formula; space group; system; functional; result
wurtzite GaN; P6₃mc, No. 186; nearest-neighbor Li_Ga–P_N pair, charge -1, spin 1/2, about C3v symmetry, nucleus: Ga with 4 N at 1.94 to 1.95 Å, 4.72 Å from the atom with the most spin, mean of 6 alike; DD-PBE0 on HSE06 geometries; "⁶⁹Ga nuclear quadrupole coupling eQV_zz/h 1.89 MHz; Voronoi spin population of the atom 0.001 electrons"
beta-Ga₂O₃; C2/m, No. 12; nearest-neighbor Ca_Ga–Fe_Ga pair, charge -1, spin 5/2, on the Ga site with 6 O at a mean 2.00 Å and the Ga site with 6 O at a mean 2.00 Å, about C1 symmetry, nucleus: Ga with 4 O at 1.80 to 1.86 Å, 3.33 Å from the atom with the most spin; HSE06; "⁶⁹Ga nuclear quadrupole coupling eQV_zz/h -15.1 MHz; quadrupolar asymmetry parameter η_Q 0.68; Voronoi spin population of the atom 0.011 electrons; s-projected spin magnetization within the atom's PAW sphere 0.003 electrons; spin-up minus spin-down p occupation in the atom's PAW sphere 0.006 electrons; d-orbital spin population in the atom's PAW sphere 0.004 electrons"